DFT results

| Crystal | Theory | Al-I bond length in the transition state (breaking bond) [angstrom] | ν‡ (magnitude of the imaginary frequency, fixed slab) [cm-1] | net charge on the adsorbate at the saddle point (Bader partitioning) [e] | ZPE difference between transition state and initial state [eV] |
|---|---|---|---|---|---|
| reaction Al(N(CH₃)₂)3I* → Al(N(CH₃)₂)3* + I* on Al/Cu-terminated η2-CuAl(001) (axes b < c < a) | rev-vdW-DF2 | 2.82 | 21 | -1.02 | -0.08 |